Computed values

- Rh(cyclo[C(CHCH3)CHCHCHCH]) adsorbed on Rh(111) precovered with 4.0 N per nm², 1.01 nm² cell: rev-vdW-DF2 shortest bond from adsorbate Rh to surface Rh 2.61 Å, shortest bond from adsorbate C to surface Rh 2.17 Å, longest C-C bond length within the adsorbate 1.53 Å, longest Rh-C bond length within the adsorbate 2.27 Å